Calculated properties

a-InGaZnO4 at a low density of 4.75 g/cm³, Zn atom (bonded to 4 O at 1.89 to 2.05 Å) (the higher in coupling of 2 such), pristine, quenched model 5
functional: DFT (r2SCAN)
remark: such values missed their lab check; a learned potential made the glass
electric quadrupole interaction constant C_Q(⁶⁷Zn): 23.5 MHz
asymmetry parameter η of the electric field gradient tensor: 0.89

amorphous In-Zn oxide (In:Zn = 1:3), Zn atom (bonded to 3 O and 1 H; to 4 O without the defect; 1.68 Å from the defect) at an O vacancy holding one H (charge +1; as H on metal; the missing O was bonded to 1 In and 3 Zn; nearest metals Zn at 1.9 Å, Zn at 1.9 Å, Zn at 2.5 Å, In at 2.7 Å and In at 3.3 Å)
functional: LAK on r2SCAN geometries
remark: such values missed their lab check; a learned potential made the glass; the structure isn't a minimum in HSE06
electric quadrupole interaction constant C_Q(⁶⁷Zn): 16.2 MHz

amorphous In-Ga-Zn oxide (In:Ga:Zn = 1:1:2), Zn atom (bonded to 4 O at 1.94 to 2.09 Å), defect-free, quenched sample 2
functional: DFT (r2SCAN)
remark: such values missed their lab check; a learned potential made the glass
electric quadrupole interaction constant C_Q(⁶⁷Zn): 30.5 MHz
asymmetry parameter η of the electric field gradient tensor: 0.36

amorphous In-Zn oxide (In:Zn = 1:2), Zn atom (neighbours O at 1.94, 2.00 and 2.03 Å; H at 1.61 Å; nearest metal Zn at 2.71 Å; 1.61 Å from the defect) at an O vacancy holding one H (charge +1; as H on metal; the missing O was bonded to 1 In and 3 Zn; nearest metals Zn at 1.6 Å, Zn at 2.3 Å, In at 2.3 Å, Zn at 2.9 Å and Zn at 3.6 Å)
functional: HSE06 on r2SCAN geometries
remark: such values missed their lab check; a learned potential made the glass; includes a lasting rearrangement of the glass
electric quadrupole interaction constant C_Q(⁶⁷Zn): 19.8 MHz
asymmetry parameter η of the electric field gradient tensor: 0.74

amorphous In-Ga-Zn oxide (In:Ga:Zn = 3:1:2), Zn atom (bonded to 4 O; 3.82 Å from the defect) at an O vacancy (charge 0; the missing O was bonded to 2 In, 1 Ga and 1 Zn; nearest metals In at 1.5 Å, In at 1.7 Å, Ga at 2.3 Å, Zn at 2.9 Å and Ga at 3.4 Å)
functional: LAK on r2SCAN geometries
remark: such values missed their lab check; a learned potential made the glass; includes a lasting rearrangement of the glass
electric quadrupole interaction constant C_Q(⁶⁷Zn): -21.0 MHz

amorphous In-Ga-Zn oxide (In:Ga:Zn = 2:1:2), Zn atom (bonded to 4 O; 2.97 Å from the defect) at interstitial H (charge -1; as a hydroxyl; nearest metals In at 2.6 Å, In at 2.6 Å, Zn at 2.7 Å, Zn at 2.8 Å and Zn at 3.0 Å)
functional: LAK on r2SCAN geometries
remark: such values missed their lab check; a learned potential made the glass; it may ionize in a larger cell; metals trap two of the electrons, and in HSE06 such forms are almost never as stable as charge +1; includes a lasting rearrangement of the glass
electric quadrupole interaction constant C_Q(⁶⁷Zn): -21.8 MHz

amorphous Ga-Zn oxide (Ga:Zn = 1:2), Zn atom (bonded to 4 O; 3.58 Å from the defect) at interstitial H (charge -1; as H on metal; nearest metals Zn at 1.6 Å, Zn at 1.6 Å, Zn at 2.6 Å, Zn at 2.8 Å and Zn at 3.5 Å)
functional: HSE06 on r2SCAN geometries
remark: such values missed their lab check; a learned potential made the glass; usually not the lowest form at this charge; includes a lasting rearrangement of the glass
electric quadrupole interaction constant C_Q(⁶⁷Zn): -23.1 MHz

In-Ga-Zn oxide (amorphous, 4:2:3 metal atomic ratio), Zn atom (bonded to 4 O at 1.95 to 2.01 Å), pristine, quenched model 4
functional: DFT (r2SCAN)
remark: such values missed their lab check; a learned potential made the glass; the sign means little, as η is near 1
electric quadrupole interaction constant C_Q(⁶⁷Zn): -14.1 MHz
asymmetry parameter η of the electric field gradient tensor: 0.90

amorphous In-Zn oxide (In:Zn = 1:1), Zn atom (bonded to 4 O; 2.59 Å from the defect) at interstitial H (charge -1; as H on metal; nearest metals In at 1.8 Å, Zn at 2.3 Å, Zn at 2.6 Å, Zn at 2.7 Å and In at 3.2 Å)
functional: HSE06 on r2SCAN geometries
remark: such values missed their lab check; a learned potential made the glass; usually not the lowest form at this charge
electric quadrupole interaction constant C_Q(⁶⁷Zn): -21.1 MHz

amorphous In-Ga-Zn oxide (In:Ga:Zn = 1:3:2), Zn atom (neighbours O at 1.86, 1.93 and 1.95 Å; nearest metal Ga at 2.91 Å; 3.51 Å from the defect) at interstitial H (charge +1; as a hydroxyl; nearest metals Ga at 2.4 Å, Ga at 2.5 Å, Ga at 2.5 Å, Ga at 2.7 Å and In at 3.2 Å)
functional: DFT (r2SCAN)
remark: such values missed their lab check; a learned potential made the glass
electric quadrupole interaction constant C_Q(⁶⁷Zn): 50.0 MHz
asymmetry parameter η of the electric field gradient tensor: 0.39

amorphous In-Ga-Zn oxide (In:Ga:Zn = 5:1:3), Zn atom (bonded to 4 O; 2.79 Å from the defect) at an O vacancy (charge +2; the missing O was bonded to 2 In and 2 Zn; nearest metals Zn at 2.3 Å, In at 2.6 Å, Zn at 2.8 Å, In at 2.8 Å and Ga at 3.1 Å)
functional: HSE06 on r2SCAN geometries
remark: such values missed their lab check; a learned potential made the glass; includes a lasting rearrangement of the glass
electric quadrupole interaction constant C_Q(⁶⁷Zn): 27.5 MHz

amorphous In-Zn-O with In:Zn = 1:5, Zn atom (bonded to 4 O; to 5 O without the defect; 3.95 Å from the defect) at an O vacancy (charge +2; the missing O was bonded to 2 In and 2 Zn; nearest metals In at 1.8 Å, Zn at 2.2 Å, Zn at 2.5 Å, In at 2.9 Å and Zn at 3.2 Å)
functional: LAK on r2SCAN geometries
remark: such values missed their lab check; a learned potential made the glass
electric quadrupole interaction constant C_Q(⁶⁷Zn): 23.3 MHz